Computed values

Task: estimate the r2SCAN+rVV10 result for CdInSbTe (R3m).
Answer: average net Bader charge per Cd atom 0.53 e, average net Bader charge per In atom 0.60 e, average net Bader charge per Sb atom -0.51 e and average net Bader charge per Te atom -0.62 e

Q: What does r2SCAN+rVV10 give for Ba₄IrBr₃ (P2/c)?
A: The average net Bader charge per Ba atom is 1.21 e, the average net Bader charge per Ir atom is -2.21 e and the average net Bader charge per Br atom is -0.88 e.

Task: estimate the r2SCAN meta-GGA result for Y₂Ir₅B₄ (Fmmm).
Answer: average net Bader charge per Y atom 1.81 e, average net Bader charge per Ir atom -0.77 e and average net Bader charge per B atom 0.05 e

Q: What does r2SCAN+U give for RbRa2Fe2F9 (P1)?
A: The average net Bader charge per Rb atom is 0.90 e, the average net Bader charge per Ra atom is 1.76 e, the average net Bader charge per Fe atom is 1.57 e and the average net Bader charge per F atom is -0.84 e.

Q: What does r2SCAN meta-GGA give for Li₇CrN₄ (P4₂/nmc)?
A: The average net Bader charge per Li atom is 0.86 e, the average net Bader charge per Cr atom is 1.64 e and the average net Bader charge per N atom is -1.91 e.

Q: What does r2SCAN+U give for LiCuMn2O6 (Cm)?
A: The average net Bader charge per Li atom is 0.91 e, the average net Bader charge per Cu atom is 1.31 e, the average net Bader charge per Mn atom is 1.99 e and the average net Bader charge per O atom is -1.03 e.

Task: estimate the r2SCAN meta-GGA result for CrAl₆ (Cmcm).
Answer: average net Bader charge per Cr atom -2.25 e and average net Bader charge per Al atom 0.38 e

Q: What does r2SCAN meta-GGA give for MnCo (R3̄m)?
A: The average net Bader charge per Mn atom is 0.18 e and the average net Bader charge per Co atom is -0.18 e.

Q: What does r2SCAN meta-GGA give for MnP-type IrSi?
A: The average net Bader charge per Ir atom is -1.30 e and the average net Bader charge per Si atom is 1.30 e.

Task: estimate the r2SCAN+rVV10 result for Cu6NbVTe8 (P-42m).
Answer: average net Bader charge per Cu atom 0.13 e, average net Bader charge per Nb atom 1.29 e, average net Bader charge per V atom 1.16 e and average net Bader charge per Te atom -0.41 e

Task: estimate the r2SCAN+rVV10 result for CsYI₄ (C2/c).
Answer: average net Bader charge per Cs atom 0.85 e, average net Bader charge per Y atom 1.98 e and average net Bader charge per I atom -0.71 e

Task: estimate the r2SCAN meta-GGA result for Sr₂NiZn₇ (P4̄m2).
Answer: average net Bader charge per Sr atom 1.38 e, average net Bader charge per Ni atom -0.50 e and average net Bader charge per Zn atom -0.32 e

Q: What does r2SCAN meta-GGA give for Ti₄AlSb (C2/m)?
A: The average net Bader charge per Ti atom is 0.55 e, the average net Bader charge per Al atom is -0.72 e and the average net Bader charge per Sb atom is -1.50 e.

Task: estimate the r2SCAN meta-GGA result for La₈Ru₃Rh (Cm).
Answer: average net Bader charge per La atom 0.89 e, average net Bader charge per Ru atom -1.78 e and average net Bader charge per Rh atom -1.80 e

Q: What does r2SCAN meta-GGA give for In2S3 (C2/m)?
A: The average net Bader charge per In atom is 1.44 e and the average net Bader charge per S atom is -0.96 e.

Task: estimate the r2SCAN meta-GGA result for Sc2V4Co3C3 (C2/c).
Answer: average net Bader charge per Sc atom 1.62 e, average net Bader charge per V atom 1.21 e, average net Bader charge per Co atom -0.90 e and average net Bader charge per C atom -1.79 e

Task: estimate the r2SCAN+rVV10 result for C32H32N2O2 (P-1).
Answer: average net Bader charge per C atom 0.12 e, average net Bader charge per H atom 0.04 e, average net Bader charge per O atom -1.16 e and average net Bader charge per N atom -1.30 e

Task: estimate the r2SCAN meta-GGA result for Fe₂CrSe₄ (Cm).
Answer: average net Bader charge per Fe atom 1.02 e, average net Bader charge per Cr atom 1.23 e and average net Bader charge per Se atom -0.82 e

Task: estimate the r2SCAN+rVV10 result for Rb₃Sr₂PaSe₆ (C2/m).
Answer: average net Bader charge per Rb atom 0.79 e, average net Bader charge per Sr atom 1.50 e, average net Bader charge per Pa atom 2.21 e and average net Bader charge per Se atom -1.27 e

Task: estimate the r2SCAN+rVV10 result for MgHg₂Br₆ (C2/m).
Answer: average net Bader charge per Mg atom 1.71 e, average net Bader charge per Hg atom 0.72 e and average net Bader charge per Br atom -0.53 e

Q: What does r2SCAN meta-GGA give for Mo4Rh3Ir2 (C2/m)?
A: The average net Bader charge per Mo atom is 0.80 e, the average net Bader charge per Rh atom is -0.48 e and the average net Bader charge per Ir atom is -0.87 e.

Task: estimate the r2SCAN meta-GGA result for CaCu₆As₂ (P4/mmm).
Answer: average net Bader charge per Ca atom 1.46 e, average net Bader charge per Cu atom 0.04 e and average net Bader charge per As atom -0.85 e

Task: estimate the r2SCAN+rVV10 result for CH2O2·HF (Pnma).
Answer: average net Bader charge per C atom 1.67 e, average net Bader charge per H atom 0.53 e, average net Bader charge per O atom -1.24 e and average net Bader charge per F atom -0.78 e

Q: What does r2SCAN+rVV10 give for C₈H₁₀Br₂CdN₆O₂ (P1̄)?
A: The average net Bader charge per Cd atom is 1.14 e, the average net Bader charge per C atom is 0.90 e, the average net Bader charge per O atom is -1.27 e, the average net Bader charge per N atom is -1.33 e, the average net Bader charge per H atom is 0.34 e and the average net Bader charge per Br atom is -0.64 e.

Q: What does r2SCAN meta-GGA give for Gd₇Pt₃ (P6₃mc)?
A: The average net Bader charge per Gd atom is 1.04 e and the average net Bader charge per Pt atom is -2.43 e.

Task: estimate the r2SCAN meta-GGA result for LaMgGa (P-62m).
Answer: average net Bader charge per La atom 1.24 e, average net Bader charge per Mg atom 1.25 e and average net Bader charge per Ga atom -2.49 e

Task: estimate the r2SCAN meta-GGA result for GdHTe (P6̄m2).
Answer: average net Bader charge per Gd atom 1.74 e, average net Bader charge per H atom -0.62 e and average net Bader charge per Te atom -1.12 e

Q: What does r2SCAN+rVV10 give for Rb₂NaNp₃S₈ (Pc)?
A: The average net Bader charge per Rb atom is 0.84 e, the average net Bader charge per Na atom is 0.86 e, the average net Bader charge per Np atom is 2.04 e and the average net Bader charge per S atom is -1.08 e.

Q: What does r2SCAN+rVV10 give for K₃Ag₂PbCl₉ (P3̄m1)?
A: The average net Bader charge per K atom is 0.91 e, the average net Bader charge per Ag atom is 0.78 e, the average net Bader charge per Pb atom is 1.45 e and the average net Bader charge per Cl atom is -0.64 e.

Task: estimate the r2SCAN meta-GGA result for Ta6Nb5 (C2/m).
Answer: average net Bader charge per Ta atom -0.09 e and average net Bader charge per Nb atom 0.10 e

Q: What does r2SCAN+rVV10 give for Ca₇TeBr₁₂ (R3̄)?
A: The average net Bader charge per Ca atom is 1.55 e, the average net Bader charge per Te atom is -1.42 e and the average net Bader charge per Br atom is -0.79 e.

Task: estimate the r2SCAN+rVV10 result for Pr(NH₂SO₃)₃·2H₂O (P1̄).
Answer: average net Bader charge per Pr atom 2.43 e, average net Bader charge per N atom -1.38 e, average net Bader charge per H atom 0.54 e, average net Bader charge per S atom 3.91 e and average net Bader charge per O atom -1.40 e